Calculated properties

gaseous ReF2, name: rhenium difluoride
functional: binary-encounter-Bethe (BEB) theory on Hartree-Fock orbitals with an ωB97M-V threshold
remark: not checked against measurements
total EI cross section (12 eV): 0.208 Å²

gaseous TaCl3Br2, name: dibromotrichlorotantalum
functional: binary-encounter-Bethe (BEB) theory on G0W0 levels//ωB97X-D3(BJ)
remark: not checked against measurements
total EI cross section (12 eV): 0.513 Å²
total EI cross section (15 eV): 3.74 Å²
total EI cross section (20 eV): 9.75 Å²
total EI cross section (30 eV): 17.0 Å²
total EI cross section (50 eV): 22.2 Å²
total EI cross section (70 eV): 22.8 Å²

gaseous BMe2(OH), name: hydroxydimethylborane
functional: binary-encounter-Bethe (BEB) theory on G0W0 levels//ωB97X-D3(BJ)
remark: not checked against measurements
total EI cross section (12 eV): 0.0717 Å²
total EI cross section (15 eV): 0.784 Å²
total EI cross section (20 eV): 3.08 Å²
total EI cross section (30 eV): 6.48 Å²
total EI cross section (50 eV): 9.37 Å²
total EI cross section (70 eV): 10.1 Å²

gaseous WHCl5, name: pentachlorohydridotungsten
functional: binary-encounter-Bethe (BEB) theory on G0W0 levels//ωB97X-D3(BJ)
remark: not checked against measurements
total EI cross section (12 eV): 0.386 Å²
total EI cross section (15 eV): 3.11 Å²
total EI cross section (20 eV): 8.87 Å²
total EI cross section (30 eV): 16.1 Å²
total EI cross section (50 eV): 21.6 Å²
total EI cross section (70 eV): 22.4 Å²

gaseous NbF5(OMe2), name: (dimethyl ether)pentafluoroniobium
functional: binary-encounter-Bethe (BEB) theory on Hartree-Fock orbitals with an ωB97M-V threshold
remark: not checked against measurements
total EI cross section (12 eV): 0.0165 Å²
total EI cross section (15 eV): 0.220 Å²
total EI cross section (20 eV): 1.60 Å²
total EI cross section (30 eV): 6.09 Å²
total EI cross section (50 eV): 11.0 Å²
total EI cross section (70 eV): 13.1 Å²

gaseous HfCl4(NMe3), name: tetrachloro(trimethylamine)hafnium
functional: binary-encounter-Bethe (BEB) theory on Hartree-Fock orbitals with an ωB97M-V threshold
remark: not checked against measurements
total EI cross section (12 eV): 0.180 Å²

gaseous Pb(OH)4, name: tetrahydroxolead
functional: binary-encounter-Bethe (BEB) theory on G0W0 levels//ωB97X-D3(BJ)
remark: not checked against measurements; too low, as an outer core shell is left out
total EI cross section (12 eV): 0.0266 Å²
total EI cross section (15 eV): 1.07 Å²
total EI cross section (20 eV): 3.38 Å²
total EI cross section (30 eV): 6.93 Å²
total EI cross section (50 eV): 10.3 Å²
total EI cross section (70 eV): 11.4 Å²

gaseous HCOOMe, name: methyl formate
functional: binary-encounter-Bethe (BEB) theory on G0W0 levels//ωB97X-D3(BJ)
remark: not checked against measurements
total EI cross section (12 eV): 0.0524 Å²
total EI cross section (15 eV): 0.518 Å²
total EI cross section (20 eV): 1.94 Å²
total EI cross section (30 eV): 4.54 Å²
total EI cross section (50 eV): 7.06 Å²
total EI cross section (70 eV): 7.87 Å²